First-principles data

MgY3N [Pm-3m] by MACE-MPA-0 (machine-learned potential) -> formation energy per atom -0.74 eV per atom
Nb2AsP [Imm2] by HSE -> formation energy per atom -1.02 eV per atom